cubic CoFeRhSi (F-43m), -2% uniaxial strain along [001] by HSE06 → density of states N(E) averaged over approximately EF ± 0.2 eV 0.128 states/eV per atom, spin polarization around the Fermi energy 89.02 %, largest atomic spin magnetic moment 3.548 μ_B, E_strain 2.997 meV per atom, stress along the uniaxial loading direction (positive for tension) -4.197 GPa